With r2SCAN, we obtain for a Sc–vacancy defect pair (Sc$_{\mathrm{Hf}}$–Vac$_{\mathrm{O}}$) in monoclinic hafnium dioxide (space group P2$_{1}$/c, No. 14) (q = -1, 4-fold coordinated O site, host O–Hf bond lengths 2.14–2.25 Å) (remark: the vacancy's electrons may be shared out unevenly) a Bader atomic charge at a single O site (distance to defect centre: 2.1 Å) of -1.37 e, a Bader atomic charge at a single O site (distance to defect centre: 2.2 Å) of -1.37 e, a ⟨q$_{Bader}$⟩ over 2 O atoms at 2.3 Å from the defect centre of -1.30 e, a Bader atomic charge at a single Hf site (distance to defect centre: 2.6 Å) of 2.05 e, a Bader atomic charge at a single Hf site (distance to defect centre: 2.7 Å) of 2.39 e and a Bader atomic charge at a single O site (distance to defect centre: 2.9 Å) of -1.31 e.